Computed values

Task: estimate the r²SCAN result for HfTaNb₂Ge₂ in #107.
Answer: DOS near EF (about ±0.2 eV) 0.345 states/eV per atom

Task: estimate the OFR2 result for Ti₂NbMo₅ in #12.
Answer: DOS near EF (about ±0.2 eV) 0.970 states/eV per atom

Q: What does GGA-PBEsol give for HfNbC in #160 (fixed TiNbC cell)?
A: The DOS near EF (about ±0.2 eV) is 0.619 states/eV per atom and the average vF is 4.026 10⁵ m/s.

Task: estimate the AM05+SOC result for MgLaCu₂ in #194.
Answer: DOS near EF (about ±0.2 eV) 0.747 states/eV per atom

Q: What does GGA-PBEsol give for MoAlSi in Fdd2?
A: The DOS near EF (about ±0.2 eV) is 0.605 states/eV per atom, the G_VRH is 111.5 GPa, the VRH Young's modulus is 279.6 GPa, the unscreened plasma energy averaged over polarisation directions is 3.333 eV, the ρ × λ (directional average) is 15.09 10⁻¹⁶ Ω m² and the Poisson's ratio (Voigt–Reuss–Hill average) is 0.254.

Task: estimate the TPSS result for Sn2GeSi5 in P3m1 (+1.6% biaxial strain in the (0001) plane).
Answer: DOS near EF (about ±0.2 eV) 0.070 states/eV per atom, elastic strain energy 5.774 meV atom⁻¹ and mean biaxial stress (tension positive) 2.398 GPa

Q: What does r²SCAN give for LaAuSi in #51?
A: The DOS near EF (about ±0.2 eV) is 0.595 states/eV per atom, the unscreened plasma energy averaged over polarisation directions is 3.867 eV and the ρ × λ (directional average) is 16.96 10⁻¹⁶ Ω m².

Q: What does HSE give for WAl₄ in #87?
A: The DOS near EF (about ±0.2 eV) is 0.384 states/eV per atom.

Q: What does WC give for NbVW in #156?
A: The DOS near EF (about ±0.2 eV) is 1.137 states/eV per atom and the average vF is 3.737 10⁵ m/s.

Q: What does GGA-PBEsol give for beta-NiAl?
A: The DOS near EF (about ±0.2 eV) is 0.412 states/eV per atom and the average vF is 7.034 10⁵ m/s.

Q: What does MS0 give for Hf₃CN₂ in #139?
A: The DOS near EF (about ±0.2 eV) is 0.225 states/eV per atom.

Q: What does HSEsol give for YScCu₂Ga₂ in #164 (pressure: 6 GPa)?
A: The DOS near EF (about ±0.2 eV) is 0.308 states/eV per atom.

Task: estimate the HSE result for Ga2AsSb in P4/nmm (remark: doubtful).
Answer: DOS near EF (about ±0.2 eV) 0.245 states/eV per atom

Q: What does AM05 give for In₃BPSb₃ in #160?
A: The DOS near EF (about ±0.2 eV) is 0.086 states/eV per atom.

Q: What does HSE give for KSmSe2 in R-3m (at 0.5 GPa)?
A: The DOS near EF (about ±0.2 eV) is 0.736 states/eV per atom, the spin polarisation in the vicinity of the Fermi level is 98.91 % and the largest on-site spin moment is 5.392 μ_B.

Q: What does PBEsol+SOC give for VCu2 in Cmcm?
A: The DOS near EF (about ±0.2 eV) is 0.850 states/eV per atom.

Q: What does LDA+SOC give for Zr₂AgAl in #25?
A: The DOS near EF (about ±0.2 eV) is 0.764 states/eV per atom and the average vF is 2.931 10⁵ m/s.

Q: What does r²SCAN give for Z-phase TaCrN in P4/nmm (-0.75% biaxial strain in the (001) plane)?
A: The DOS near EF (about ±0.2 eV) is 0.336 states/eV per atom, the elastic strain energy is 3.274 meV atom⁻¹ and the mean biaxial stress (tension positive) is -6.374 GPa.

Q: What does HSE give for ε-FeSi-type NiSi (uniaxially strained by -1.2% along [111])?
A: The DOS near EF (about ±0.2 eV) is 0.245 states/eV per atom, the elastic strain energy is 1.151 meV atom⁻¹ and the uniaxial stress (+ tensile, − compressive) is -2.575 GPa.

Q: What does LDA give for Pd2Au3In3 in P-62m?
A: The DOS near EF (about ±0.2 eV) is 0.251 states/eV per atom.

Q: What does GGA-PBEsol give for TiNbRh₄Al₂ in #25 (remark: doubtful: the average over energy may be far from the value at the Fermi level itself, and can even change the other way)?
A: The DOS near EF (about ±0.2 eV) is 0.734 states/eV per atom.

Task: estimate the vdW-DF-C09 result for CaLuNi₂As₂ in #164.
Answer: DOS near EF (about ±0.2 eV) 0.497 states/eV per atom

Task: estimate the v2-sregTM result for KMoCl₆ in #148.
Answer: DOS near EF (about ±0.2 eV) 0.654 states/eV per atom, spin polarisation in the vicinity of the Fermi level 99.99 % and largest on-site spin moment 0.881 μ_B

Task: estimate the HISS result for CoPdAgIn in #47.
Answer: DOS near EF (about ±0.2 eV) 0.282 states/eV per atom, spin polarisation in the vicinity of the Fermi level -2.13 % and largest on-site spin moment 2.011 μ_B

Q: What does HSE give for ScNiC₂ in #38 (fixed LaNiC₂ cell)?
A: The DOS near EF (about ±0.2 eV) is 0.241 states/eV per atom and the average vF is 5.058 10⁵ m/s.

Task: estimate the HSEsol result for MnRh₂Ga in #225 (uniaxially strained by -1.5% along [001]).
Answer: DOS near EF (about ±0.2 eV) 0.279 states/eV per atom, spin polarisation in the vicinity of the Fermi level 13.77 %, largest on-site spin moment 4.149 μ_B, elastic strain energy 1.966 meV atom⁻¹ and uniaxial stress (+ tensile, − compressive) -3.189 GPa

Q: What does LDA give for WMo₂ in #129 (remark: doubtful)?
A: The DOS near EF (about ±0.2 eV) is 0.578 states/eV per atom.

Task: estimate the optB86b-vdW result for Pd₂AuZn₃ in #123 (under biaxial strain of +1.5% in the (001) plane).
Answer: DOS near EF (about ±0.2 eV) 0.323 states/eV per atom, elastic strain energy 1.273 meV atom⁻¹ and mean biaxial stress (tension positive) 1.210 GPa

Task: estimate the LAK result for SnSi₄C₂Ge₃ in #44.
Answer: DOS near EF (about ±0.2 eV) 0.107 states/eV per atom

Q: What does MS2 give for Cu₇Ge in #225 (sheared by +1.5% between the [110] and [001] axes)?
A: The DOS near EF (about ±0.2 eV) is 0.272 states/eV per atom, the elastic strain energy is 0.783 meV atom⁻¹ and the shearing stress is 1.360 GPa.

Q: What does r²SCAN+rVV10 give for AlNi₂Cu₃ in #191?
A: The DOS near EF (about ±0.2 eV) is 0.462 states/eV per atom.

Q: What does HSE give for AlSc₂In in #47?
A: The DOS near EF (about ±0.2 eV) is 0.554 states/eV per atom, the average vF is 3.943 10⁵ m/s, the G_VRH is 53.85 GPa, the VRH Young's modulus is 130.9 GPa, the Poisson's ratio (Voigt–Reuss–Hill average) is 0.215 and the speed of sound (longitudinal, polycrystalline) is 5.673 km/s.